Q: What does r²SCAN+rVV10 give for a full inhibitor layer of hexamethyldisilazane (bound by SiMe3(NHSiMe3) → Si2C6H18N* + ½ H2) on clean TiN(100) (grafting density 1.7 molecules/nm², 1.78 nm² simulation cell) (remark: its electronic state is in doubt)?
A: The mean length of the N-Ti bonds to the surface is 2.08 Å, the mean length of the C-Ti bonds to the surface is 2.66 Å, the mean Bader charge of a molecule's largest adsorbed fragment is -0.71 e and the change in the cell's dipole moment from the uninhibited surface (positive if its positive end points outward) is -0.35 e Å.